Simulation summary

| formula | symmetry | method | result |
|---|---|---|---|
| Ca2AuZn5 | Cmcm | DFT (r2SCAN) | Ca 3d PDOS at E_F (states/eV/Ca atom) 0.59; Au 5d PDOS at E_F (states/eV/Au atom) 0.047; Zn 3d PDOS at E_F (states/eV/Zn atom) 0.006 |
| Eu3Rh2B2N3 | I4/mmm | DFT (r2SCAN) | Eu 5d PDOS at E_F (states/eV/Eu atom) 0.14; Eu 4f PDOS at E_F (states/eV/Eu atom) 2.51; Rh 4d PDOS at E_F (states/eV/Rh atom) 0.60; B 2p PDOS at E_F (states/eV/B atom) 0.11; N 2p PDOS at E_F (states/eV/N atom) 0.17 |